Formula & Space group & Case & Method & Remark & Result \\
\hline
PtNiGe$_2$ & P2$_1$/m & ε$_{biax}$ = +1.5% in the (001) plane, all other strains zero & MACE-MPA-0 (machine-learned potential) & - & strain energy 6.283 meV atom⁻¹; direction-averaged in-plane stress σ$_{ip}$ (positive for tension) 4.178 GPa \\
Ga$_5$AlN$_6$ & P31m & - & r2SCAN meta-GGA & without LO-TO splitting & highest-frequency Γ mode without LO–TO splitting 707 1/cm \\
PtCuAl & F-43m & - & PET-OMat-S (machine-learned potential) & - & atomic volume 15.9 Å3/atom \\
LiSb$_2$ & Pa-3 & - & revTPSS & - & density of electronic states g(E) within roughly 0.4 eV on either side of the Fermi level 0.623 states/eV per atom \\
Zn$_3$As$_2$ (zinc arsenide) & Pn-3m & at 1.5 GPa & DFT (PBE) & doubtful & density of electronic states g(E) within roughly 0.2 eV on either side of the Fermi level 0.159 states/eV per atom \\
Mo2CoS4 & C2/m & +1% biaxial strain in the (001) plane & GFN1-xTB (tight binding) & - & density of electronic states g(E) within roughly 0.2 eV on either side of the Fermi level 0.806 states/eV per atom; strain energy 1.886 meV atom⁻¹; direction-averaged in-plane stress σ$_{ip}$ (positive for tension) 1.289 GPa \\
PbSn$_4$Se$_5$ & I4/mmm & - & LAK & - & calculated electronic band gap 0.41 eV \\
NiTiO3 & R3c & - & revPBE & - & calculated direct band gap 1.253 eV \\
ordered CoGe$_{0.25}$Si$_{0.75}$ & R3 & applied [0001]–[11-20] shear of +3.6% & PET-OMat-S (machine-learned potential) & - & strain energy 4.403 meV atom⁻¹; shearing stress (τ) 3.495 GPa \\
TaWC$_2$ & P4/mmm & +1.5% equibiaxial strain in (001) & r2SCAN meta-GGA & - & atomic volume 11.0 Å3/atom \\
IrRhAl & P3m1 & - & DFT (PBEsol) & - & ΔH$_f$ -0.46 eV per atom \\
MoPb$_2$ & P6$_2$22 & - & PET-MAD-S 1.6 (machine-learned potential) & - & stiffness matrix element C44 48.77 GPa; ν$_{VRH}$ 0.284; polycrystalline longitudinal sound velocity 3.532 km/s; aggregate shear-wave velocity V$_S$ 1.940 km/s; Debye temperature from elastic constants 229.4 K \\